Computed values

crystal	symmetry	method	remark	intrinsic spin Hall conductivity calculated with HSE06 [ħ/e S/cm]	σSH (HSE06, spin ∥ spin current) [ħ/e S/cm]
Zr2Hf2O	#64	HSE06, intrinsic part, bands filled at 300 K	-	-129	46
HfAsTe	#71	HSE06, intrinsic part, bands filled at 300 K	-	-223	304
B2 ZnLu	-	HSE06, intrinsic part, bands filled at 300 K	-	129	0
PdKP	#198	HSE06, intrinsic part, bands filled at 300 K	-	281	15
CuIrB	#43	HSE06, intrinsic part, bands filled at 300 K	-	122	134
Zn9Ni3Zr	#12	HSE06, intrinsic part, bands filled at 300 K	-	76	121
La3SbTe3	P21/m	HSE06, intrinsic part, bands filled at 300 K	-	0	0
ordered Ta1.5Nb0.5Se	#99	HSE06, intrinsic part, bands filled at 300 K	-	-648	560
SnSrP	#129	HSE06, intrinsic part, bands filled at 300 K	-	33	37
γ-MoC	-	HSE06, intrinsic part, bands filled at 300 K	-	-38	132
hexagonal Sb2Te	#164	HSE06, intrinsic part, bands filled at 300 K	-	307	168
BiCdAs	#160	HSE06, intrinsic part, bands filled at 300 K	-	571	293
Ba2As	R-3m	HSE06, intrinsic part, bands filled at 300 K	without its moments	0	1
Sb3TeSe2	#164	HSE06, intrinsic part, bands filled at 300 K	-	95	29